Relaxed structures from a DFT study of Mg at the coincidence interface of Mo(110) with Ti(0001)

They can include metastable forms and reference structures, such as a clean host or a free molecule. Learned potentials proposed many of the starting structures, and made any amorphous part.

A periodic cell (MgMo89Ti56), relaxed in r2SCAN with the first 29 atoms held:
146
Lattice="0 7.7175 0 -13.6428 0 0 -0.4604 0.2847 22.5876" pbc="T T T"
Ti -8.291 3.054 19.287
Ti -9.329 5.986 19.28
Ti -10.351 1.197 19.369
Ti -13.25 1.734 19.386
Ti -2.464 1.994 19.376
Ti -5.329 2.305 19.384
Ti -11.328 4.028 19.397
Ti -0.557 4.403 19.378
Ti -3.414 4.654 19.372
Ti -6.286 5.035 19.383
Ti -12.299 6.763 19.404
Ti -1.513 7.059 19.379
Ti -4.371 7.33 19.373
Ti -7.268 7.846 19.357
Mo -0.627 0.633 21.62
Mo -8.83 0.688 21.631
Mo -3.367 0.73 21.611
Mo -9.736 3.237 21.642
Mo -1.538 3.235 21.611
Mo -4.283 3.332 21.618
Mo -13.357 5.752 21.632
Mo -2.453 5.841 21.608
Mo -7.922 5.859 21.638
Mo -5.194 5.923 21.632
Mo -11.559 0.61 21.684
Mo -6.092 0.772 21.662
Mo -12.452 3.169 21.651
Mo -7.003 3.317 21.664
Mo -10.648 5.784 21.671
Mo -4.723 1.704 1.25
Mo -1.994 1.689 1.232
Mo -0.176 4.246 1.239
Mo -2.907 4.27 1.235
Mo -3.812 6.846 1.235
Mo -1.088 6.825 1.234
Mo -12.913 1.671 1.251
Mo -10.167 1.659 1.286
Mo -7.456 1.703 1.297
Mo -11.084 4.231 1.268
Mo -8.363 4.261 1.302
Mo -5.639 4.282 1.26
Mo -12 6.809 1.262
Mo -9.264 6.814 1.295
Mo -6.55 6.856 1.279
Mo -11.098 0.395 3.487
Mo -8.356 0.397 3.494
Mo -5.615 0.393 3.483
Mo -2.906 0.4 3.481
Mo -0.18 0.388 3.476
Mo -12.004 2.962 3.481
Mo -9.276 2.974 3.489
Mo -6.528 2.968 3.481
Mo -3.803 2.97 3.475
Mo -1.091 2.965 3.477
Mo -12.918 5.534 3.475
Mo -10.18 5.541 3.496
Mo -7.444 5.544 3.486
Mo -4.712 5.545 3.483
Mo -1.994 5.54 3.477
Mo -12.918 1.678 5.718
Mo -10.184 1.669 5.706
Mo -7.456 1.656 5.671
Mo -4.725 1.694 5.74
Mo -1.989 1.669 5.712
Mo -8.34 4.238 5.725
Mo -0.181 4.241 5.72
Mo -11.103 4.256 5.701
Mo -5.606 4.282 5.676
Mo -2.898 4.256 5.719
Mo -12.01 6.818 5.713
Mo -9.277 6.818 5.701
Mo -6.532 6.827 5.709
Mo -3.797 6.828 5.718
Mo -1.087 6.82 5.721
Mo -11.079 0.354 7.914
Mo -8.354 0.423 7.912
Mo -11.979 2.934 7.93
Mo -9.321 2.964 7.9
Mg -6.534 2.987 7.924
Mo -12.9 5.503 7.944
Mo -10.172 5.528 7.9
Mo -7.48 5.599 7.919
Mo -5.61 0.361 7.951
Mo -2.9 0.378 7.971
Mo -0.169 0.377 7.952
Mo -1.09 2.946 7.961
Mo -3.749 2.967 7.959
Mo -4.732 5.527 7.957
Mo -1.985 5.538 7.967
Mo -12.9 1.59 10.125
Mo -4.75 1.753 10.144
Mo -8.317 4.257 10.095
Mo -12.001 6.753 10.123
Mo -6.527 6.891 10.131
Mo -1.987 1.643 10.188
Mo -10.166 1.653 10.168
Mo -7.447 1.663 10.155
Mo -13.805 4.16 10.154
Mo -11.082 4.208 10.151
Mo -2.9 4.25 10.183
Mo -5.63 4.342 10.185
Mo -9.268 6.811 10.162
Mo -1.072 6.761 10.173
Mo -3.806 6.854 10.187
Ti -2.898 0.395 12.412
Ti -5.753 0.676 12.4
Ti -11.74 2.28 12.429
Ti -0.991 2.768 12.421
Ti -3.852 3.048 12.416
Ti -6.708 3.377 12.394
Ti -12.714 5.066 12.412
Ti -1.943 5.446 12.419
Ti -4.796 5.728 12.432
Ti -7.698 6.134 12.39
Ti -13.673 7.794 12.413
Ti -8.7 1.281 12.487
Ti -9.693 4.171 12.494
Ti -10.727 7.097 12.487
Ti -7.323 0.283 14.709
Ti -10.375 1.103 14.742
Ti -13.252 1.607 14.747
Ti -2.483 2.025 14.736
Ti -5.391 2.475 14.707
Ti -8.308 3.127 14.729
Ti -11.363 3.862 14.739
Ti -0.559 4.33 14.739
Ti -3.446 4.73 14.741
Ti -6.374 5.229 14.699
Ti -9.333 5.998 14.733
Ti -12.318 6.594 14.747
Ti -1.522 7.041 14.733
Ti -4.406 7.465 14.732
Ti -5.756 0.793 17.048
Ti -6.683 3.521 17.043
Ti -2.881 0.373 17.058
Ti -8.659 1.3 17.066
Ti -11.677 2.132 17.091
Ti -0.955 2.67 17.061
Ti -3.849 3.07 17.057
Ti -9.697 4.153 17.055
Ti -12.642 4.907 17.094
Ti -1.917 5.389 17.054
Ti -4.806 5.787 17.052
Ti -7.645 6.254 17.051
Ti -10.716 7.03 17.074
Ti -13.628 7.652 17.078

A periodic cell (MgMo90Ti56), relaxed in r2SCAN with the first 29 atoms held:
147
Lattice="0 7.7175 0 -13.6428 0 0 -0.4604 0.2847 22.5876" pbc="T T T"
Ti -8.291 3.054 19.287
Ti -9.329 5.986 19.28
Ti -10.351 1.197 19.369
Ti -13.25 1.734 19.386
Ti -2.464 1.994 19.376
Ti -5.329 2.305 19.384
Ti -11.328 4.028 19.397
Ti -0.557 4.403 19.378
Ti -3.414 4.654 19.372
Ti -6.286 5.035 19.383
Ti -12.299 6.763 19.404
Ti -1.513 7.059 19.379
Ti -4.371 7.33 19.373
Ti -7.268 7.846 19.357
Mo -0.627 0.633 21.62
Mo -8.83 0.688 21.631
Mo -3.367 0.73 21.611
Mo -9.736 3.237 21.642
Mo -1.538 3.235 21.611
Mo -4.283 3.332 21.618
Mo -13.357 5.752 21.632
Mo -2.453 5.841 21.608
Mo -7.922 5.859 21.638
Mo -5.194 5.923 21.632
Mo -11.559 0.61 21.684
Mo -6.092 0.772 21.662
Mo -12.452 3.169 21.651
Mo -7.003 3.317 21.664
Mo -10.648 5.784 21.671
Mo -12.926 1.679 1.249
Mo -4.743 1.713 1.247
Mo -2.012 1.697 1.226
Mo -2.922 4.277 1.226
Mo -0.191 4.254 1.236
Mo -1.103 6.833 1.228
Mo -3.833 6.854 1.236
Mo -10.184 1.669 1.285
Mo -7.475 1.711 1.296
Mo -11.096 4.239 1.265
Mo -8.378 4.269 1.301
Mo -5.656 4.292 1.256
Mo -12.015 6.819 1.261
Mo -9.277 6.823 1.299
Mo -6.569 6.865 1.271
Mo -11.123 0.409 3.481
Mo -8.386 0.412 3.49
Mo -5.656 0.415 3.483
Mo -2.934 0.418 3.467
Mo -0.211 0.407 3.467
Mo -12.034 2.979 3.478
Mo -9.301 2.988 3.492
Mo -6.565 2.985 3.485
Mo -3.843 2.993 3.467
Mo -1.122 2.984 3.467
Mo -12.94 5.548 3.465
Mo -10.215 5.559 3.488
Mo -7.472 5.554 3.491
Mo -4.751 5.564 3.467
Mo -2.028 5.559 3.466
Mo -12.954 1.695 5.691
Mo -10.224 1.699 5.71
Mo -7.493 1.706 5.716
Mo -4.772 1.71 5.703
Mo -2.043 1.703 5.691
Mo -11.138 4.272 5.711
Mo -8.404 4.278 5.711
Mo -5.669 4.274 5.722
Mo -2.957 4.284 5.698
Mo -0.226 4.272 5.693
Mo -12.053 6.847 5.71
Mo -9.314 6.845 5.712
Mo -6.584 6.85 5.717
Mo -1.128 6.84 5.69
Mo -3.861 6.851 5.701
Mo -11.146 0.423 7.915
Mo -8.416 0.426 7.928
Mo -5.694 0.421 7.936
Mo -2.981 0.385 7.881
Mo -0.257 0.432 7.939
Mo -12.053 2.997 7.905
Mo -9.326 2.997 7.925
Mo -6.604 3.001 7.934
Mo -1.128 3.011 7.874
Mo -12.965 5.572 7.917
Mo -10.231 5.57 7.926
Mo -7.511 5.57 7.938
Mo -4.795 5.561 7.937
Mo -2.061 5.558 7.907
Mo -3.856 2.972 7.959
Mo -12.934 1.685 10.125
Mo -10.258 1.694 10.121
Mo -7.527 1.738 10.145
Mo -4.856 1.736 10.145
Mo -0.267 4.238 10.111
Mo -11.155 4.284 10.12
Mo -3.007 4.316 10.122
Mo -12.067 6.821 10.103
Mo -1.142 6.806 10.136
Mo -9.348 6.86 10.142
Mo -3.864 6.896 10.137
Mg -2.079 1.708 10.155
Mo -8.436 4.296 10.151
Mo -5.709 4.323 10.153
Mo -6.624 6.878 10.152
Mo -0.306 0.379 12.327
Ti -8.527 0.494 12.345
Ti -12.028 3.034 12.27
Ti -13.062 5.602 12.323
Ti -11.349 0.362 12.367
Ti -5.719 0.526 12.381
Ti -9.392 3.01 12.357
Ti -3.866 3.013 12.37
Ti -6.628 3.143 12.405
Ti -2.093 5.391 12.37
Ti -10.356 5.527 12.404
Ti -4.796 5.632 12.379
Ti -7.565 5.73 12.405
Ti -2.941 0.294 12.46
Ti -1.002 2.902 12.462
Ti -13.112 1.56 14.651
Ti -2.388 1.966 14.674
Ti -5.261 2.356 14.738
Ti -3.368 4.661 14.742
Ti -1.383 6.97 14.667
Ti -7.219 0.225 14.774
Ti -10.234 1.068 14.826
Ti -11.204 3.833 14.768
Ti -0.446 4.31 14.774
Ti -6.222 5.111 14.752
Ti -12.147 6.575 14.754
Ti -4.349 7.353 14.764
Ti -8.256 3.114 14.874
Ti -9.259 5.976 14.918
Ti -2.837 0.342 17.04
Ti -0.925 2.618 17.047
Ti -3.787 3.029 17.035
Ti -6.611 3.464 17.049
Ti -1.89 5.367 17.041
Ti -7.56 6.19 17.049
Ti -13.598 7.614 17.041
Ti -5.705 0.752 17.064
Ti -8.612 1.227 17.065
Ti -11.694 2.106 17.063
Ti -9.696 4.085 17.079
Ti -12.601 4.881 17.072
Ti -4.75 5.738 17.06
Ti -10.732 7.008 17.097

A slab (MgMo89Ti56, net moment 15.3 μB), relaxed in r2SCAN with the first 29 atoms held:
146
Lattice="0 7.7175 0 -13.6428 0 0 0 0 33.23" pbc="T T F"
Ti -8.291 3.054 13.339
Ti -9.329 5.986 13.331
Ti -7.268 0.128 13.408
Ti -10.351 1.197 13.42
Ti -13.25 1.734 13.438
Ti -2.464 1.994 13.427
Ti -5.329 2.305 13.435
Ti -11.328 4.028 13.448
Ti -0.557 4.403 13.429
Ti -3.414 4.654 13.423
Ti -6.286 5.035 13.434
Ti -1.513 7.059 13.43
Ti -4.371 7.33 13.424
Ti -12.299 6.763 13.455
Mo -11.559 0.61 15.735
Mo -0.627 0.633 15.671
Mo -8.83 0.688 15.682
Mo -3.367 0.73 15.662
Mo -6.092 0.772 15.713
Mo -12.452 3.169 15.702
Mo -9.736 3.237 15.693
Mo -1.538 3.235 15.662
Mo -7.003 3.317 15.715
Mo -4.283 3.332 15.669
Mo -13.357 5.752 15.683
Mo -10.648 5.784 15.722
Mo -2.453 5.841 15.659
Mo -7.922 5.859 15.689
Mo -5.194 5.923 15.683
Ti -2.846 0.355 6.504
Ti -5.77 0.869 6.513
Ti -8.691 1.437 6.55
Ti -0.887 2.576 6.523
Ti -3.815 3.1 6.5
Ti -6.744 3.624 6.52
Ti -12.583 4.788 6.545
Ti -1.868 5.324 6.513
Ti -4.791 5.841 6.506
Ti -7.72 6.388 6.532
Ti -13.558 7.544 6.535
Ti -11.606 2.022 6.559
Ti -9.655 4.206 6.571
Ti -10.627 6.974 6.573
Ti -7.359 0.357 8.718
Ti -13.22 1.525 8.729
Ti -2.489 2.039 8.697
Ti -5.396 2.557 8.691
Ti -8.325 3.122 8.739
Ti -11.281 3.737 8.743
Ti -0.55 4.274 8.716
Ti -3.462 4.777 8.699
Ti -6.381 5.315 8.699
Ti -12.252 6.493 8.736
Ti -1.523 7.016 8.703
Ti -4.43 7.522 8.697
Ti -10.293 0.977 8.756
Ti -9.306 5.912 8.755
Ti -2.871 0.362 11.105
Ti -5.748 0.802 11.103
Ti -0.94 2.641 11.118
Ti -3.835 3.069 11.106
Ti -6.678 3.531 11.103
Ti -9.683 4.141 11.145
Ti -1.906 5.367 11.109
Ti -4.793 5.791 11.105
Ti -7.64 6.264 11.126
Ti -13.61 7.618 11.135
Ti -8.656 1.308 11.153
Ti -11.661 2.093 11.158
Ti -12.624 4.87 11.151
Ti -10.697 6.998 11.151
Mo -13.368 1.957 17.89
Mo -10.632 1.951 17.925
Mo -7.926 1.99 17.936
Mo -5.19 1.994 17.884
Mo -2.457 1.978 17.863
Mo -11.542 4.519 17.912
Mo -8.827 4.549 17.944
Mo -0.634 4.532 17.876
Mo -6.107 4.572 17.895
Mo -3.366 4.558 17.866
Mo -12.456 7.097 17.902
Mo -9.726 7.104 17.942
Mo -7.016 7.143 17.91
Mo -4.278 7.134 17.872
Mo -1.544 7.113 17.871
Mo -11.558 0.685 20.14
Mo -8.821 0.691 20.131
Mo -6.09 0.692 20.118
Mo -3.363 0.694 20.102
Mo -0.643 0.681 20.107
Mo -12.463 3.255 20.132
Mo -9.738 3.264 20.141
Mo -6.997 3.262 20.127
Mo -4.273 3.269 20.105
Mo -1.545 3.257 20.108
Mo -13.373 5.824 20.119
Mo -10.651 5.833 20.145
Mo -7.912 5.833 20.137
Mo -5.181 5.842 20.11
Mo -2.457 5.834 20.102
Mo -5.179 1.973 22.338
Mo -2.454 1.98 22.338
Mo -6.092 4.546 22.345
Mo -3.363 4.55 22.333
Mo -0.638 4.554 22.35
Mo -4.274 7.122 22.333
Mo -1.54 7.125 22.346
Mo -13.37 1.985 22.36
Mo -10.64 1.97 22.368
Mo -7.921 1.971 22.36
Mo -11.555 4.547 22.363
Mo -8.825 4.541 22.363
Mo -12.469 7.124 22.361
Mo -9.737 7.109 22.371
Mo -7.004 7.116 22.352
Mo -11.556 0.69 24.595
Mo -8.815 0.68 24.587
Mo -6.091 0.69 24.577
Mo -3.363 0.688 24.572
Mo -0.648 0.699 24.576
Mo -6.995 3.249 24.57
Mo -12.469 3.256 24.589
Mo -9.753 3.273 24.627
Mo -4.276 3.264 24.575
Mo -1.555 3.267 24.582
Mo -13.354 5.824 24.62
Mo -10.641 5.842 24.593
Mo -7.905 5.829 24.593
Mo -5.178 5.83 24.577
Mo -2.462 5.846 24.56
Mo -10.563 1.881 26.705
Mo -13.351 2.003 26.715
Mo -7.909 1.955 26.727
Mo -5.187 1.995 26.697
Mo -2.457 1.954 26.698
Mo -8.694 4.521 26.706
Mo -6.085 4.547 26.716
Mo -3.369 4.543 26.715
Mo -0.77 4.577 26.706
Mo -9.757 7.097 26.717
Mo -6.998 7.139 26.7
Mo -4.267 7.095 26.698
Mo -1.551 7.14 26.724
Mo -12.548 7.219 26.704
Mg -11.554 4.55 27.166

A slab (MgMo90Ti56, net moment 12.8 μB), relaxed in r2SCAN with the first 29 atoms held:
147
Lattice="0 7.7175 0 -13.6428 0 0 0 0 33.23" pbc="T T F"
Ti -8.291 3.054 13.339
Ti -9.329 5.986 13.331
Ti -7.268 0.128 13.408
Ti -10.351 1.197 13.42
Ti -13.25 1.734 13.438
Ti -2.464 1.994 13.427
Ti -5.329 2.305 13.435
Ti -11.328 4.028 13.448
Ti -0.557 4.403 13.429
Ti -3.414 4.654 13.423
Ti -6.286 5.035 13.434
Ti -1.513 7.059 13.43
Ti -4.371 7.33 13.424
Ti -12.299 6.763 13.455
Mo -11.559 0.61 15.735
Mo -0.627 0.633 15.671
Mo -8.83 0.688 15.682
Mo -3.367 0.73 15.662
Mo -6.092 0.772 15.713
Mo -12.452 3.169 15.702
Mo -9.736 3.237 15.693
Mo -1.538 3.235 15.662
Mo -7.003 3.317 15.715
Mo -4.283 3.332 15.669
Mo -13.357 5.752 15.683
Mo -10.648 5.784 15.722
Mo -2.453 5.841 15.659
Mo -7.922 5.859 15.689
Mo -5.194 5.923 15.683
Mg -9.68 4.219 4.519
Ti -2.859 0.351 6.479
Ti -5.791 0.878 6.495
Ti -8.728 1.476 6.534
Ti -11.564 2.085 6.495
Ti -0.867 2.574 6.518
Ti -3.812 3.099 6.465
Ti -6.841 3.612 6.469
Ti -12.52 4.786 6.479
Ti -1.898 5.332 6.48
Ti -4.862 5.816 6.536
Ti -7.801 6.328 6.485
Ti -13.538 7.509 6.529
Ti -10.593 6.965 6.558
Ti -9.657 4.209 7.061
Ti -7.331 0.318 8.699
Ti -13.219 1.493 8.705
Ti -2.498 2.038 8.673
Ti -5.366 2.578 8.657
Ti -0.577 4.311 8.675
Ti -3.467 4.767 8.684
Ti -6.467 5.281 8.704
Ti -12.223 6.472 8.733
Ti -1.534 7.017 8.682
Ti -4.436 7.522 8.681
Ti -10.329 1.066 8.773
Ti -8.196 3.019 8.914
Ti -11.464 3.712 8.884
Ti -9.307 6.079 8.938
Ti -2.874 0.365 11.097
Ti -5.749 0.814 11.091
Ti -0.935 2.651 11.101
Ti -3.82 3.064 11.104
Ti -6.619 3.52 11.121
Ti -9.705 4.118 11.079
Ti -1.921 5.371 11.107
Ti -4.787 5.788 11.1
Ti -7.588 6.242 11.146
Ti -13.641 7.619 11.133
Ti -8.656 1.225 11.155
Ti -11.697 2.081 11.167
Ti -12.675 4.89 11.159
Ti -10.767 7.023 11.163
Mo -10.629 1.949 17.925
Mo -13.37 1.958 17.889
Mo -7.923 1.991 17.934
Mo -5.19 1.994 17.886
Mo -2.457 1.977 17.866
Mo -11.542 4.519 17.91
Mo -8.824 4.548 17.943
Mo -0.636 4.533 17.875
Mo -6.103 4.572 17.896
Mo -3.368 4.557 17.867
Mo -12.459 7.097 17.902
Mo -9.724 7.104 17.941
Mo -7.016 7.144 17.914
Mo -4.278 7.135 17.875
Mo -1.547 7.112 17.869
Mo -11.558 0.685 20.131
Mo -8.821 0.688 20.137
Mo -6.088 0.692 20.124
Mo -3.365 0.694 20.108
Mo -0.642 0.682 20.112
Mo -12.466 3.253 20.123
Mo -9.735 3.263 20.139
Mo -6.995 3.261 20.131
Mo -4.273 3.27 20.111
Mo -1.551 3.259 20.108
Mo -13.375 5.824 20.117
Mo -10.648 5.834 20.136
Mo -7.906 5.832 20.136
Mo -5.181 5.841 20.115
Mo -2.457 5.835 20.106
Mo -2.457 1.975 22.346
Mo -3.364 4.548 22.345
Mo -0.641 4.548 22.347
Mo -4.272 7.12 22.347
Mo -1.55 7.12 22.346
Mo -13.375 1.975 22.35
Mo -10.644 1.974 22.361
Mo -7.912 1.975 22.36
Mo -5.181 1.975 22.352
Mo -11.555 4.547 22.36
Mo -8.822 4.547 22.36
Mo -6.091 4.548 22.356
Mo -12.466 7.12 22.355
Mo -9.733 7.119 22.361
Mo -7.001 7.121 22.359
Mo -11.556 0.69 24.595
Mo -8.823 0.689 24.599
Mo -6.09 0.688 24.594
Mo -3.365 0.689 24.588
Mo -0.64 0.689 24.589
Mo -12.466 3.262 24.593
Mo -9.734 3.261 24.599
Mo -7 3.261 24.596
Mo -4.273 3.261 24.59
Mo -1.549 3.261 24.587
Mo -13.374 5.834 24.591
Mo -10.645 5.834 24.597
Mo -7.911 5.834 24.598
Mo -5.181 5.833 24.592
Mo -2.457 5.834 24.587
Mo -13.375 1.978 26.719
Mo -10.645 1.978 26.72
Mo -7.912 1.973 26.719
Mo -5.181 1.972 26.718
Mo -2.456 1.975 26.718
Mo -8.823 4.547 26.719
Mo -6.091 4.544 26.719
Mo -3.364 4.546 26.718
Mo -11.556 4.551 26.72
Mo -0.641 4.551 26.718
Mo -12.466 7.123 26.719
Mo -9.734 7.122 26.719
Mo -7.001 7.117 26.719
Mo -4.272 7.117 26.718
Mo -1.549 7.122 26.718

A slab (MgMo90Ti56, net moment 15.3 μB), relaxed in r2SCAN with the first 29 atoms held:
147
Lattice="0 7.7175 0 -13.6428 0 0 0 0 33.23" pbc="T T F"
Ti -8.291 3.054 13.339
Ti -9.329 5.986 13.331
Ti -7.268 0.128 13.408
Ti -10.351 1.197 13.42
Ti -13.25 1.734 13.438
Ti -2.464 1.994 13.427
Ti -5.329 2.305 13.435
Ti -11.328 4.028 13.448
Ti -0.557 4.403 13.429
Ti -3.414 4.654 13.423
Ti -6.286 5.035 13.434
Ti -1.513 7.059 13.43
Ti -4.371 7.33 13.424
Ti -12.299 6.763 13.455
Mo -11.559 0.61 15.735
Mo -0.627 0.633 15.671
Mo -8.83 0.688 15.682
Mo -3.367 0.73 15.662
Mo -6.092 0.772 15.713
Mo -12.452 3.169 15.702
Mo -9.736 3.237 15.693
Mo -1.538 3.235 15.662
Mo -7.003 3.317 15.715
Mo -4.283 3.332 15.669
Mo -13.357 5.752 15.683
Mo -10.648 5.784 15.722
Mo -2.453 5.841 15.659
Mo -7.922 5.859 15.689
Mo -5.194 5.923 15.683
Ti -2.846 0.354 6.504
Ti -5.771 0.868 6.513
Ti -8.691 1.435 6.549
Ti -0.886 2.575 6.523
Ti -3.815 3.098 6.499
Ti -6.744 3.622 6.519
Ti -12.584 4.785 6.545
Ti -1.867 5.323 6.513
Ti -4.791 5.84 6.506
Ti -7.72 6.386 6.532
Ti -13.557 7.542 6.535
Ti -11.606 2.019 6.559
Ti -9.655 4.203 6.571
Ti -10.627 6.972 6.573
Ti -7.359 0.354 8.718
Ti -13.221 1.524 8.729
Ti -2.489 2.037 8.696
Ti -5.396 2.555 8.691
Ti -8.325 3.119 8.738
Ti -11.281 3.735 8.744
Ti -0.55 4.273 8.716
Ti -3.461 4.776 8.698
Ti -6.381 5.312 8.698
Ti -12.252 6.491 8.736
Ti -1.523 7.015 8.702
Ti -4.43 7.521 8.696
Ti -10.293 0.974 8.756
Ti -9.306 5.91 8.755
Ti -2.871 0.362 11.104
Ti -5.747 0.803 11.102
Ti -0.94 2.64 11.117
Ti -3.835 3.07 11.105
Ti -6.68 3.532 11.102
Ti -9.682 4.14 11.144
Ti -1.906 5.367 11.108
Ti -4.793 5.791 11.104
Ti -7.642 6.265 11.125
Ti -13.609 7.617 11.135
Ti -8.656 1.307 11.152
Ti -11.661 2.092 11.159
Ti -12.624 4.869 11.152
Ti -10.696 6.997 11.152
Mo -10.627 1.95 17.926
Mo -13.37 1.958 17.89
Mo -7.923 1.991 17.935
Mo -5.19 1.994 17.887
Mo -2.457 1.977 17.866
Mo -11.542 4.519 17.911
Mo -8.825 4.549 17.945
Mo -0.636 4.533 17.875
Mo -6.104 4.572 17.895
Mo -3.369 4.557 17.867
Mo -12.458 7.098 17.903
Mo -9.725 7.103 17.941
Mo -7.016 7.144 17.915
Mo -4.279 7.135 17.874
Mo -1.547 7.112 17.87
Mo -11.558 0.685 20.134
Mo -8.821 0.688 20.141
Mo -6.088 0.69 20.125
Mo -3.365 0.693 20.107
Mo -0.642 0.684 20.113
Mo -12.465 3.254 20.123
Mo -9.737 3.262 20.141
Mo -6.997 3.26 20.132
Mo -4.273 3.268 20.111
Mo -1.551 3.26 20.11
Mo -13.374 5.825 20.118
Mo -10.647 5.834 20.139
Mo -7.908 5.83 20.136
Mo -5.181 5.839 20.117
Mo -2.457 5.836 20.106
Mo -2.456 1.975 22.347
Mo -3.364 4.547 22.349
Mo -0.639 4.548 22.344
Mo -4.273 7.12 22.348
Mo -1.549 7.12 22.345
Mo -13.375 1.974 22.352
Mo -10.644 1.975 22.364
Mo -7.914 1.974 22.36
Mo -5.182 1.975 22.351
Mo -11.555 4.547 22.363
Mo -8.822 4.547 22.364
Mo -6.094 4.547 22.353
Mo -12.463 7.12 22.355
Mo -9.733 7.118 22.363
Mo -7.002 7.121 22.362
Mo -11.556 0.69 24.597
Mo -8.823 0.688 24.601
Mo -6.099 0.69 24.589
Mo -3.365 0.688 24.582
Mo -0.631 0.686 24.584
Mo -12.467 3.264 24.595
Mo -9.732 3.261 24.604
Mo -6.995 3.256 24.6
Mo -4.277 3.268 24.58
Mo -1.544 3.266 24.576
Mo -13.38 5.838 24.595
Mo -10.648 5.834 24.602
Mo -7.91 5.831 24.6
Mo -5.186 5.827 24.58
Mo -2.453 5.827 24.577
Mo -13.369 1.969 26.733
Mo -10.649 1.979 26.725
Mo -7.91 1.968 26.731
Mo -2.446 2 26.704
Mo -8.823 4.543 26.726
Mo -6.093 4.54 26.718
Mo -3.364 4.546 26.733
Mo -11.556 4.553 26.726
Mo -0.639 4.553 26.718
Mo -12.467 7.126 26.731
Mo -9.731 7.12 26.725
Mo -7.007 7.124 26.732
Mo -4.283 7.093 26.704
Mo -5.174 1.964 26.758
Mo -1.555 7.129 26.758
Mg -3.358 0.682 28.975

A slab (MgMo90Ti56, net moment 15.3 μB), relaxed in r2SCAN with the first 29 atoms held:
147
Lattice="0 7.7175 0 -13.6428 0 0 0 0 33.23" pbc="T T F"
Ti -8.291 3.054 13.339
Ti -9.329 5.986 13.331
Ti -7.268 0.128 13.408
Ti -10.351 1.197 13.42
Ti -13.25 1.734 13.438
Ti -2.464 1.994 13.427
Ti -5.329 2.305 13.435
Ti -11.328 4.028 13.448
Ti -0.557 4.403 13.429
Ti -3.414 4.654 13.423
Ti -6.286 5.035 13.434
Ti -1.513 7.059 13.43
Ti -4.371 7.33 13.424
Ti -12.299 6.763 13.455
Mo -11.559 0.61 15.735
Mo -0.627 0.633 15.671
Mo -8.83 0.688 15.682
Mo -3.367 0.73 15.662
Mo -6.092 0.772 15.713
Mo -12.452 3.169 15.702
Mo -9.736 3.237 15.693
Mo -1.538 3.235 15.662
Mo -7.003 3.317 15.715
Mo -4.283 3.332 15.669
Mo -13.357 5.752 15.683
Mo -10.648 5.784 15.722
Mo -2.453 5.841 15.659
Mo -7.922 5.859 15.689
Mo -5.194 5.923 15.683
Ti -2.845 0.348 6.503
Ti -5.77 0.862 6.513
Ti -8.69 1.429 6.549
Ti -0.886 2.569 6.523
Ti -3.814 3.092 6.499
Ti -6.743 3.617 6.519
Ti -12.583 4.78 6.544
Ti -1.867 5.316 6.512
Ti -4.79 5.834 6.506
Ti -7.719 6.38 6.532
Ti -13.557 7.537 6.534
Ti -11.605 2.015 6.559
Ti -9.654 4.199 6.571
Ti -10.626 6.967 6.573
Ti -7.358 0.35 8.718
Ti -13.22 1.519 8.728
Ti -2.488 2.032 8.696
Ti -5.395 2.551 8.691
Ti -8.324 3.115 8.738
Ti -11.28 3.731 8.743
Ti -0.549 4.268 8.715
Ti -3.46 4.771 8.698
Ti -6.38 5.308 8.698
Ti -12.251 6.486 8.735
Ti -1.523 7.01 8.702
Ti -4.43 7.517 8.696
Ti -10.293 0.97 8.756
Ti -9.305 5.906 8.755
Ti -2.871 0.359 11.104
Ti -5.747 0.8 11.102
Ti -0.94 2.637 11.117
Ti -3.835 3.066 11.105
Ti -6.679 3.528 11.102
Ti -9.682 4.137 11.144
Ti -1.906 5.364 11.108
Ti -4.793 5.787 11.105
Ti -7.64 6.262 11.126
Ti -13.609 7.615 11.135
Ti -8.655 1.305 11.153
Ti -11.661 2.089 11.158
Ti -12.624 4.866 11.15
Ti -10.697 6.994 11.151
Mo -10.629 1.949 17.926
Mo -13.37 1.958 17.888
Mo -7.922 1.991 17.935
Mo -5.19 1.993 17.886
Mo -2.457 1.977 17.867
Mo -11.542 4.52 17.909
Mo -8.825 4.548 17.944
Mo -0.636 4.533 17.875
Mo -6.104 4.573 17.896
Mo -3.369 4.557 17.866
Mo -12.459 7.097 17.903
Mo -9.724 7.104 17.941
Mo -7.018 7.144 17.914
Mo -4.279 7.134 17.875
Mo -1.547 7.113 17.869
Mo -11.558 0.686 20.132
Mo -8.821 0.688 20.14
Mo -6.089 0.691 20.126
Mo -3.365 0.692 20.108
Mo -0.643 0.682 20.112
Mo -12.467 3.254 20.125
Mo -9.735 3.264 20.138
Mo -6.997 3.26 20.133
Mo -4.274 3.269 20.112
Mo -1.552 3.257 20.108
Mo -13.375 5.825 20.117
Mo -10.648 5.834 20.137
Mo -7.906 5.832 20.138
Mo -5.182 5.839 20.115
Mo -2.457 5.834 20.107
Mo -2.458 1.975 22.345
Mo -3.367 4.547 22.342
Mo -4.273 7.121 22.349
Mo -1.55 7.12 22.348
Mo -13.376 1.975 22.352
Mo -10.644 1.972 22.364
Mo -7.913 1.976 22.362
Mo -5.184 1.975 22.35
Mo -11.553 4.547 22.357
Mo -8.823 4.547 22.363
Mo -6.091 4.547 22.359
Mo -0.642 4.547 22.351
Mo -12.466 7.12 22.355
Mo -9.731 7.119 22.36
Mo -7.002 7.119 22.361
Mo -11.547 0.686 24.59
Mo -8.823 0.689 24.6
Mo -6.091 0.687 24.595
Mo -3.375 0.691 24.583
Mo -0.641 0.689 24.584
Mo -12.462 3.267 24.582
Mo -9.736 3.263 24.599
Mo -6.998 3.261 24.6
Mo -4.268 3.256 24.593
Mo -1.554 3.268 24.578
Mo -13.371 5.826 24.582
Mo -10.651 5.838 24.601
Mo -7.914 5.833 24.602
Mo -5.18 5.83 24.593
Mo -2.462 5.828 24.576
Mo -13.365 2.002 26.704
Mo -10.639 1.968 26.733
Mo -7.916 1.973 26.723
Mo -5.181 1.968 26.73
Mo -8.824 4.549 26.724
Mo -6.091 4.541 26.724
Mo -3.367 4.543 26.718
Mo -0.642 4.55 26.734
Mo -11.554 4.553 26.72
Mo -9.736 7.124 26.731
Mo -6.998 7.114 26.724
Mo -4.28 7.126 26.731
Mo -1.56 7.096 26.703
Mo -2.452 1.967 26.758
Mo -12.471 7.128 26.759
Mg -0.638 0.687 28.973
